r2SCAN ΔSCF run on amorphous In-Ga mixed oxide with a molar In-to-Ga ratio of 3:1, O atom (neighbours In at 2.11 Å (which has 5 O), In at 2.14 Å (5 O), In at 2.25 Å (5 O), In at 2.55 Å (5 O); 2.35 Å from the defect) at an O vacancy (charge +2; the missing O was bonded to 3 In; nearest metals In at 2.2 Å, In at 2.3 Å, In at 2.4 Å, Ga at 3.6 Å and Ga at 3.8 Å) (remark: not checked against measurements; a learned potential made the glass; includes a lasting rearrangement of the glass; without the cell's charged background, about 0.2 eV higher per unit of positive charge) finished: O 1s binding energy relative to the average for oxygen in the defect-free film = 0.69 eV